Calculated properties

Crystal; System; Theory; Remark; Initial-state Bader charge of Al (no core hole) [e]; Bader charge on Al in the core-hole state, including the charge of the hole [e]
bare amorphous Al2O3; "surface Al atom (bonded to 3 O, and to Cl of the adsorbate; 0.1 Å below the adsorbate-free surface's top heavy atom) beside intact adsorbed TiCl4, coverage 0.90 per nm²"; r²SCAN on r²SCAN+rVV10 geometries; "one small patch, and a learned potential made the glass; at best metastable, as a reacted form is lower"; 2.46; 2.87